According to HSE06, UCuSb2 in P4/nmm has a N(E) within ~0.2 eV of E_F of 0.369 states/eV per atom, a near-E_F spin polarization of 51.52 % and a largest local magnetic moment (spin contribution) of 2.216 Bohr magnetons.
According to r2SCAN, a Co dopant on a Ni site (4-fold site) in Y2RhNi3Ga4 in C222, #21 (1 in 9) has a N(E) within ~0.4 eV of E_F of 0.566 states/eV per atom.
At the r2SCAN level, a neutral Mg monovacancy in Mg2Sc3Hf in P4/mmm, #123 (24-atom cell, from the pure elements) shows a formation energy of 2.0 eV.
At the HSE06 level, the (10-10) Al2O3 surface in P63/mmc, #194 (10.5 Å film) shows an E_surf of 1.6 J/m^2. Experimentally, Al2O3 (phase not stated) has a mean surface energy of 0.905 J/m² (face).
According to r2SCAN+SOC, the (10-11) surface of PtAg in R-3m (9.6 Å film) has a work function Φ of 4.7 eV.
According to PBEsol, a neutral In monovacancy in PdIn2 in I4/mcm, #140 (24-atom cell) has a N(E) within ~0.4 eV of E_F of 0.407 states/eV per atom.
According to HSE12, the (10-10) AgAlSe2 surface in R-3m, #166 (6.4 Å film) has an ionisation energy of 5.4 eV.
According to PBEsol, an Al dopant on a Fe site (site 1 of 4) in Fe9CoPt2 in P4/mmm, #123 (1 in 18) has a N(E) within ~0.4 eV of E_F of 0.792 states/eV per atom, a near-E_F spin polarization of -36.13 %, a net magnetic moment of the simulation cell (spin only) of 49.01 Bohr magnetons and a largest local magnetic moment (spin contribution) of 2.802 Bohr magnetons.
According to r2SCAN, Li substituting for Pb (next to 6 Se) in Pb5Se2Te3 in C2/m (1 in 15) has a substitution energy of -0.2 eV.
At the r2SCAN+rVV10+SOC level, a Sc dopant on a Nb site in Hf2NbC3 in P-3m1, #164 (1 in 4) shows a N(E) within ~0.4 eV of E_F of 0.186 states/eV per atom.
According to r2SCAN+SOC, a neutral Sn monovacancy in AuInSn in P63mc, #186 (24-atom cell, from the pure elements) (remark: doubtful: it includes the strain energy of another functional's geometry) has a formation energy of 0.8 eV.
At the HISS level, the (100) surface of La3Cu in Pnma (10.5 Å film) shows a calculated electronic band gap of 0.0 eV.
At the r2SCAN level, the (010) Ir7Rh3 surface in C2/m, #12 (5.7 Å film) shows a mean nearest-neighbor separation of 2.636 angstrom, an extent of the slab's atomic coordinates along the surface normal of 3.694 angstrom and a shortest interatomic distance d_min of 2.626 angstrom.
At the PBEsol level, the neutral F interstitial in CdCoC2O6 in R-3, #148 (40-atom cell) shows a calculated largest eigenvalue gap in the neighborhood of the Fermi level of 0.582 eV and a calculated gap between the highest occupied and lowest unoccupied levels of 0.223 eV.
At the rMS-RPBEl level, a Ge dopant on a Sn site in L12 Pt3Sn in Pm-3m, #221 (1 in 8) shows a N(E) within ~0.4 eV of E_F of 0.359 states/eV per atom.
At the SevenNet-0 (machine-learned potential) level, BaAgPdZn2 in F222, #22 (remark: doubtful) shows a V/N of 23 Å³/atom.
At the HSEsol+SOC level, the (010) LuBiO4 surface in C2/c, #15 (5.5 Å film) shows a calculated electronic band gap of 2.7 eV.
According to PET-OMat-S (machine-learned potential), K2AgCoH6 in P-3m1, #164 (remark: without LO-TO splitting) has a top zone-centre optical mode of 1726 1/cm.
According to HSE06, a neutral H monovacancy in SrBeAsH in P4/nmm, #129 (32-atom cell) has a calculated largest eigenvalue gap in the neighborhood of the Fermi level of 1.479 eV and a calculated gap between the highest occupied and lowest unoccupied levels of 0.000 eV.
At the PET-OMat-S (machine-learned potential) level, Mn3Au4 in I4/mmm, #139 (remark: not the ground state) shows a bulk elastic modulus of 100 GPa.
At the SevenNet-l3i5 (machine-learned potential) level, a neutral Pt-on-Rh antisite in CdPtRh2O6 in Cmmm (30-atom cell, from the pure elements) shows a formation energy of 0.4 eV.
At the LDA level, a Sb dopant on a Sn site (site 3 of 3) in TiSn3S4Se4 in Pm, #6 (1 in 6) (remark: doubtful: it includes the strain energy of another functional's geometry) shows a substitution energy of 0.7 eV.
According to WC, BaSrMgGa2As4 in Cm (remark: doubtful: it includes the strain energy of another functional's geometry) has an enthalpy of formation of -0.8 eV per atom.
At the HISS level, the (101) Hf5Ru4Co surface in P4/mmm, #123 (12.5 Å film) (remark: doubtful: it includes the strain energy of another functional's geometry) shows an E_surf of 2.9 J/m^2.
At the HSE06 level, WNbVCrC3 in Pm, #6 (remark: doubtful: the cells may be in different spin or electronic states, so their differences needn't come from the stated change) shows a mixing enthalpy with respect to R3m WNbV2C3 and R3m WNbCr2C3 of 97.76 meV per atom.
At the HSE06 level, the (010) surface of Cd3O2S in Cc (11.3 Å film) shows a conduction band minimum below the vacuum level of 4.9 eV.
At the PBEsol level, the neutral O interstitial in Ti6VMoC4 in R3m, #160 (24-atom cell, from the pure elements) shows a formation energy of -6.1 eV.
At the r2SCAN+rVV10 level, a neutral Ba monovacancy (site 2 of 2) in Ba2NiP in R3m, #160 (28-atom cell) shows a N(E) within ~0.4 eV of E_F of 0.625 states/eV per atom.
At the HSEsol level, the (11-20) CoPdNi4 surface in P3m1, #156 (5.1 Å film) shows a calculated electronic band gap of 0.0 eV.
According to LDA, a neutral Mg-on-Al antisite in Mg2Au4AgAl in R-3m (32-atom cell) has a N(E) within ~0.4 eV of E_F of 0.261 states/eV per atom.
According to LDA, Si2Te2I in P-1, #2 (remark: doubtful: the cells may differ in a second way, such as a distortion that only some of them made, so their differences needn't come from the stated change) has a calculated direct band gap of 1.641 eV.
At the HSE06 level, the (0001) surface of TaNb2Co9 in R-3m (12.3 Å film) (remark: doubtful) shows a work function Φ of 4.9 eV.